DFT results

* lone S ad-atom on W(100): r2SCAN+rVV10 (remark: the slab's magnetism may be an artefact) nearest-neighbor W distance at the saddle point of the minimum-barrier hop 2.35 Å, vertical distance above the clean surface's outermost atom at the saddle of the minimum-barrier hop 1.88 Å, net Bader charge at the saddle point of the lowest-energy hopping path -0.89 e, size of the adatom's Hirshfeld spin moment at the activated state of the easiest hop 0.00 μ_B